Calculated properties

magnesia, substitutional Rh on the Mg site, charge +2, spin 1/2, about D4h symmetry | PBEsol on HSE06 geometries | total spin population on the Mg atoms: 0.02 electrons | total spin population on the O atoms: 0.39 electrons | total spin population on the Rh atoms: 0.59 electrons